DFT results

| compound | space group | system | method | result |
|---|---|---|---|---|
| InI | Cmcm | (010) surface plane | r2SCAN+rVV10 | E$_{ads}$ of CO (this calculation's functional) -0.116 eV; intramolecular bond distance in adsorbed CO 1.129 Å |
| Na$_{2}$AgGdBr$_{6}$ | P2$_{1}$/c | (001) surface plane | r2SCAN+rVV10 | E$_{ads}$ of CO (this calculation's functional) -0.357 eV; intramolecular bond distance in adsorbed CO 1.123 Å |
| TlSn$_{2}$Br$_{5}$ | I4/mcm | (001) surface plane | r2SCAN+rVV10 | E$_{ads}$ of CO (this calculation's functional) -0.17 eV |
| KSn$_{2}$Br$_{5}$ | I4/mcm | (101) surface plane | r2SCAN+rVV10 | E$_{ads}$ of CO (this calculation's functional) -0.274 eV; intramolecular bond distance in adsorbed CO 1.125 Å |
| Ag$_{2}$ZrBr$_{6}$ | R$\bar{3}$ | (0001) surface plane | r2SCAN+rVV10 | E$_{ads}$ of CO (this calculation's functional) -0.096 eV; intramolecular bond distance in adsorbed CO 1.127 Å |
| Y$_{2}$MoO$_{6}$ | P2$_{1}$2$_{1}$2$_{1}$ | (101) surface plane | r²SCAN | E$_{ads}$ of CO (this calculation's functional) -0.53 eV |
| Cs$_{2}$AgSbCl$_{6}$ double perovskite | - | (110) surface plane | r2SCAN+rVV10 | E$_{ads}$ of CO (this calculation's functional) -0.527 eV; intramolecular bond distance in adsorbed CO 1.132 Å |
| Ag2MoBr6 | R-3 | (0001) surface | r2SCAN+rVV10 | E$_{ads}$ of CO (this calculation's functional) -0.191 eV; intramolecular bond distance in adsorbed CO 1.129 Å |